First-principles data

gaseous ZrH(iPr)3, name: hydridotriisopropylzirconium / ωB97M-V//ωB97X-D3(BJ) / Zr 4d contribution to the orbital occupied by the extra electron in the rearranged anion 87 % / H 1s contribution to the orbital occupied by the extra electron in the rearranged anion 6 % / weight of the added electron's orbital outside the occupied free-atom shells after rearrangement of the anion 4 % / RMS radius of the excess-electron orbital in the rearranged anion 1.7 Å